Crystal; Symmetry; Theory; ρ [g/cm³]; Decomposition energy (negative if stable) [meV per atom]; Cohesion energy [eV/atom]
CoS14Ti3V4; P3, No. 143; r²SCAN; 3.59; 32; 4.79
AsMg12N4Sb3; P4/mmm, No. 123; r2SCAN+rVV10; 4.11; 3; 3.44